| Crystal | Space group | System | Theory | Result |
|---|---|---|---|---|
| CH5B5 | No. 2 | - | r²SCAN+rVV10 | net spin moment 0.00 μB per atom |
| Cs2Pt | No. 194 | temperature: 300 | PET-OMAD, anharmonic (SCPH), static frequency at 300 K (on a structure that the potential relaxed and DFT didn't) | static SCPH frequency of the lowest zone-center optical mode at room temperature using an MLIP 31 cm^-1 |